Simulation summary

We ran DFT (PBE) on ordered In0.25Ga0.25Al0.5Sb (P-42m) (remark: doubtful: the gap is so narrow that the bands may be inverted) and found that its directional harmonic mean hole mass ⟨1/mh*⟩⁻¹ is 0.056 m₀.
When ZrGeO4 (I-4m2) is calculated with DFT-LDA (remark: doubtful), the directional harmonic mean hole mass ⟨1/mh*⟩⁻¹ is 5.123 m₀.
We ran DFT (PBE) on ordered Mg1.5Cd0.5Sn0.5Si0.5O4 (R3m) (remark: doubtful) and found that its directional harmonic mean hole mass ⟨1/mh*⟩⁻¹ is 1.724 m₀.
When LiSbO2 (P3m1) (P = 2 GPa) is calculated with DFT-LDA (remark: doubtful), the directional harmonic mean hole mass ⟨1/mh*⟩⁻¹ is 0.123 m₀.
We ran GLLB-SC on a nanosheet of ordered W0.5Mo0.5S2 (remark: doubtful) and found that its directional harmonic mean hole mass ⟨1/mh*⟩⁻¹ is 2.279 m₀.
When Au3Rb3Sb2 (R-3m) (-2.25% [0001] uniaxial strain) is calculated with DFT (PBE), the directional harmonic mean hole mass ⟨1/mh*⟩⁻¹ is 0.466 m₀, the strain energy Es is 1.623 meV atom⁻¹ and the σ (uniaxial, tension positive) is -0.659 GPa.
When SnSi5C6 (P3m1) is calculated with DFT (PBE), the directional harmonic mean hole mass ⟨1/mh*⟩⁻¹ is 0.617 m₀.
When InLi3F6 (Fm-3m) is calculated with GLLB-SC (remark: doubtful), the directional harmonic mean hole mass ⟨1/mh*⟩⁻¹ is 2.523 m₀.
We ran r2SCAN meta-GGA on ZrSiC2 (P3m1) (under biaxial strain of -0.8% in the (0001) plane) and found that its directional harmonic mean hole mass ⟨1/mh*⟩⁻¹ is 1.113 m₀, its strain energy Es is 1.827 meV atom⁻¹ and its mean in-plane stress σ∥ (positive = tensile) is -2.788 GPa.
We ran r2SCAN meta-GGA on ilmenite-type MnNiO3 (R-3) (remark: doubtful) and found that its directional harmonic mean hole mass ⟨1/mh*⟩⁻¹ is 4.252 m₀.
We ran DFT (PBE) on AlGa2PAs2 (Imm2) (under biaxial strain of -1% in the (001) plane) and found that its directional harmonic mean hole mass ⟨1/mh*⟩⁻¹ is 0.168 m₀, its strain energy Es is 1.765 meV atom⁻¹ and its mean in-plane stress σ∥ (positive = tensile) is -1.186 GPa.
We ran DFT (PBEsol) on HfSnSi2O8 (I-4m2) (-1.5% uniaxial strain along [001]) and found that its directional harmonic mean hole mass ⟨1/mh*⟩⁻¹ is 2.223 m₀, its strain energy Es is 2.958 meV atom⁻¹ and its σ (uniaxial, tension positive) is -5.760 GPa.
We ran DFT (PBEsol) on NbPb2ScO6 (Amm2) (under biaxial strain of -1.5% in the (100) plane) and found that its directional harmonic mean hole mass ⟨1/mh*⟩⁻¹ is 0.606 m₀.
We ran SCAN on Tl3Ru (P42/mnm) and found that its directional harmonic mean hole mass ⟨1/mh*⟩⁻¹ is 0.179 m₀.
We ran DFT (PBE) on ZrSi3O8 (R3m) (at the lattice parameters of GeSi3O8) (remark: doubtful) and found that its directional harmonic mean hole mass ⟨1/mh*⟩⁻¹ is 1.742 m₀.
We ran DFT-LDA on SnTiPb2O6 (P4mm) (-1.2% [001] uniaxial strain) and found that its directional harmonic mean hole mass ⟨1/mh*⟩⁻¹ is 0.575 m₀, its strain energy Es is 0.848 meV atom⁻¹ and its σ (uniaxial, tension positive) is -1.529 GPa.
When SnAl2Ga2O8 (C2/m) (under biaxial strain of +1% in the (001) plane) is calculated with DFT (PBEsol) (remark: doubtful), the directional harmonic mean hole mass ⟨1/mh*⟩⁻¹ is 2.961 m₀.
We ran DFT (PBE) on BiAu2AsO8 (C2) (+1% [100] uniaxial strain) and found that its directional harmonic mean hole mass ⟨1/mh*⟩⁻¹ is 4.211 m₀, its strain energy Es is 0.207 meV atom⁻¹ and its σ (uniaxial, tension positive) is 0.313 GPa.
We ran DFT (PBE) on AlGaMg3O6 (R3m) (+1.5% [0001] uniaxial strain) (remark: doubtful) and found that its directional harmonic mean hole mass ⟨1/mh*⟩⁻¹ is 2.752 m₀.
When HfGeO4 (P-4m2) is calculated with r2SCAN meta-GGA (remark: doubtful), the directional harmonic mean hole mass ⟨1/mh*⟩⁻¹ is 1.601 m₀.
When Pb3AsPO8 (R3m) (P = 2 GPa) is calculated with r2SCAN meta-GGA (remark: doubtful), the directional harmonic mean hole mass ⟨1/mh*⟩⁻¹ is 1.546 m₀.
When Ti2PbSrO6 (I4mm) is calculated with mBJ (remark: doubtful), the directional harmonic mean hole mass ⟨1/mh*⟩⁻¹ is 1.058 m₀.
We ran DFT (PBEsol) on ordered In0.5Ga0.5AlO3 (R3) and found that its directional harmonic mean hole mass ⟨1/mh*⟩⁻¹ is 1.819 m₀.
We ran GFN1-xTB (tight binding) on HfTi3O8 (C222) (+0.75% uniaxial strain along [100]) (remark: doubtful) and found that its directional harmonic mean hole mass ⟨1/mh*⟩⁻¹ is 3.728 m₀.